Calculated properties

r2SCAN+U run on Nd2NiO4 in P42/ncm (remark: 4f moments left out) finished: volume dependence of the magnetic moment, ∂ln m/∂ln V = 0.09, incompressibility K = 145 GPa
r²SCAN run on Ga1 Ge1 Sr1 in P63/mmc finished: absolute value of the nuclear quadrupole coupling constant of germanium = 12.7 MHz, position of the highest-frequency peak in the germanium NQR spectrum = 2.11 MHz
r²SCAN run on Ca1 Cu2 Hf1 in P4/mmm finished: DOS at the Fermi level (SOC included) = 0.62 per eV per atom, cohesive energy per atom with spin-orbit coupling (SOC) = 4.04 eV/atom
r²SCAN run on Au1 Ga3 Y1 in I-4m2 finished: interband imaginary permittivity ε″ at 3 eV = 19, interband imaginary permittivity ε″ at 5 eV = 7.9
r²SCAN run on Bi1 In2 Ti5 in I4/mmm finished: largest magnetic moment from the spin density integrated over an atomic sphere = 0.74 Bohr magnetons, relative energy of the lowest-lying non-altermagnetic spin structure (lowest altermagnet taken as zero) = -11 meV per magnetic atom
r2SCAN+rVV10 run on Cu2 K2 Se4 U1 in C2/m finished: magnetization M = 0.00 Bohr magnetons per atom
r2SCAN+U run on Ce1 K3 O9 U2 in P3m1 finished: magnetization M = 0.07 Bohr magnetons per atom
r²SCAN run on Hf2Pd3In in Cmmm finished: interband imaginary permittivity ε″ at 0.5 eV = 67, interband imaginary permittivity ε″ at 0.75 eV = 54, interband imaginary permittivity ε″ at 1 eV = 38, interband imaginary permittivity ε″ at 1.25 eV = 24, interband imaginary permittivity ε″ at 1.5 eV = 18, interband imaginary permittivity ε″ at 2 eV = 11
r²SCAN run on Ba2 F8 In1 in P-1 finished: valence-band effective DOS at 300 K = 7.5e+20 cm⁻³, splitting between the top valence band and the next same-spin band = 0.03 eV, energy spacing ΔE between the α- and β-spin valence-band tops = 0.01 eV
r2SCAN shifted to the HSE06 gap run on orthopyroxene magnesium metagermanate finished: static refractive index n(0) = 1.72, high-frequency dielectric constant = 2.97, refractive index at 589 nm = 1.74, birefringence Δn at long wavelengths = 0.021, Δn at 589 nm = 0.022, Abbe's number = 52 [measured: MgGeO3 (phase not stated): refractive index 1.755 (at 589 nm, middle principal value)]
r2SCAN+U run on Ac1 Ni1 O6 Pu1 in P312 finished: enthalpy of formation = -2.62 eV/atom
r2SCAN+rVV10 run on RbKPb2Bi2 in Imm2 finished: C_abs/V of a small sphere in water (400–700 nm) = 33 μm²/μm³, C_abs/V of a small sphere in water (700–1350 nm) = 3.0 μm²/μm³
r²SCAN run on Mg14 Mn1 Sn1 in Amm2 finished: density of electronic states at εF = 0.37 per eV per atom
r²SCAN run on Cs2ZrF6 in P-3m1 finished: energy separation ΔE to the next valence band = 0.00 eV
r²SCAN run on Al1 Ir1 La1 in Pnma finished: average Bader volume per La atom = 21.4 Å³, average Bader volume per Ir atom = 31.7 Å³, average Bader volume per Al atom = 9.8 Å³
r²SCAN run on Li4 O6 Sb1 Tl1 in C2/m finished: atomic volume = 10.2 Å^3/atom
r2SCAN+rVV10 run on S3 Se1 Sn1 Sr2 in Ama2 finished: principal component of the electric field gradient at the tin site = 3.80 ×10²¹ V/m², Sn quadrupolar asymmetry parameter ηQ = 0.19, principal component of the electric field gradient at the selenium site = 33.6 ×10²¹ V/m², Se quadrupolar asymmetry parameter ηQ = 0.14
r²SCAN run on Ca1 La1 Ni4 Sn2 in P-6m2, 119Sn Mössbauer spectrum finished: Sn IS vs. CaSnO3 or SnO2 = 1.50 mm/s, tin quadrupole splitting Δ = -1.47 mm/s, principal component of the electric field gradient at the tin site = 17.7 ×10²¹ V/m², Sn quadrupolar asymmetry parameter ηQ = 0.00
r²SCAN run on Al3 Au2 Sc3 in P-62m finished: interband imaginary permittivity ε″ at 0.5 eV = 61, interband imaginary permittivity ε″ at 0.75 eV = 59, interband imaginary permittivity ε″ at 1 eV = 53, interband imaginary permittivity ε″ at 1.25 eV = 34, interband imaginary permittivity ε″ at 1.5 eV = 26, interband imaginary permittivity ε″ at 2 eV = 19
r2SCAN+rVV10 shifted to the HSE06 gap run on As2 Ba1 Sr2 in P-3m1 finished: static refractive index n(0) = 2.57, high-frequency dielectric constant = 6.61, refractive index at 589 nm = 3.08, birefringence Δn at long wavelengths = 0.043, Δn at 589 nm = 0.002, absorption threshold for vertical transitions at α = 1 μm⁻¹ = 2.16 eV
r2SCAN+U run on Al1 Cu1 F6 Na1 in C2/c finished: convex hull distance ΔE_hull = 17 meV/atom, ρ = 3.51 g cm⁻³
r²SCAN run on Ti1 Zn1 in P4/mmm finished: enthalpy of formation = -0.26 eV/atom
r2SCAN+rVV10 run on Br6 Li4 Mg1 in Cc finished: atomic volume = 26.1 Å^3/atom
r²SCAN run on C4 Fe1 Tb2 in Ibam finished: average Bader volume per Tb atom = 15.2 Å³, average Bader volume per Fe atom = 11.4 Å³, average Bader volume per C atom = 12.3 Å³
HSE06 run on K3 Pr2 Se6 Tb1 in C2/m (remark: 4f levels left out) finished: theoretical band gap = 2.64 eV
r²SCAN run on Co1 In1 Ir1 Ti1 in F-43m finished: interband imaginary permittivity ε″ at 3 eV = 23, interband imaginary permittivity ε″ at 5 eV = 9.6
r²SCAN run on In7Ga4 in P-6m2 finished: In 5s PDOS at EF (states/eV/In atom) = 0.11, In 5p PDOS at EF (states/eV/In atom) = 0.30, Ga 4s PDOS at EF (states/eV/Ga atom) = 0.095, Ga 4p PDOS at EF (states/eV/Ga atom) = 0.27
r²SCAN run on KCuP2O6 in C2/c finished: atomic volume = 14.4 Å^3/atom
r²SCAN run on Fe3 Mn1 in I4/mmm finished: volume dependence of the magnetic moment, ∂ln m/∂ln V = 0.47, incompressibility K = 146 GPa
r²SCAN run on Bi1 Cu2 O6 V1 in P-1 finished: enthalpy of formation = -1.54 eV/atom
r2SCAN+U run on Ac3 O8 Pu1 Rb4 in R-3m finished: enthalpy of formation = -2.79 eV/atom
r2SCAN+rVV10 run on La5 P2 Si2 in Cmce finished: atomic volume = 26.7 Å^3/atom